Computed values

Within transition-state theory on HSE06-D3(BJ)//r²SCAN+rVV10, the etch step (*O)3Si(OCH3) + HF(g) → (*O)3SiF + CH3OH(g) (HF replacing OCH3) on α-cristobalite SiO2(101) with 4.9 OCH3 per nm² (1.63 nm² cell) (remark: r2SCAN+rVV10 missed its lab check on barriers) is found to have a base-10 logarithm of the reaction rate in s⁻¹ per unoccupied site, starting from the gaseous reactant at 1 Torr and 25 °C of -12.1, a base-10 logarithm of the reaction rate in s⁻¹ per unoccupied site, starting from the gaseous reactant at 1 Torr and 250 °C of -6.0, a base-10 logarithm of the reaction rate in s⁻¹ per unoccupied site, starting from the gaseous reactant at 1 Torr and 600 °C of -2.8, a log10 k (k in s⁻¹, reaction from the adsorbed state, 25 °C) of -8.8, a log10 k (k in s⁻¹, reaction from the adsorbed state, 250 °C) of 0.1 and a log10 k (k in s⁻¹, reaction from the adsorbed state, 600 °C) of 4.8. The etch step (*Ge)3GeBr + HF(g) → (*Ge)3GeF + HBr(g) (HF replacing Br) on Ge(111) whose top-layer Ge atoms each carry one Br (1.25 nm² cell) was studied in transition-state theory on HSE06-D3(BJ)//r²SCAN+rVV10 (remark: r2SCAN+rVV10 missed its lab check on barriers; a higher saddle may lie on the way), where its log10 of the rate per vacant site in s⁻¹ for barrier crossing from the gas phase, 1 Torr and 25 °C equals -21.1, its log10 of the rate per vacant site in s⁻¹ for barrier crossing from the gas phase, 1 Torr and 250 °C equals -10.9, its log10 of the rate per vacant site in s⁻¹ for barrier crossing from the gas phase, 1 Torr and 600 °C equals -5.3, its log10 of the surface reaction rate constant in s⁻¹ at 25 °C, from the adsorbed state equals -15.1 and its log10 of the surface reaction rate constant in s⁻¹ at 250 °C, from the adsorbed state equals -3.9.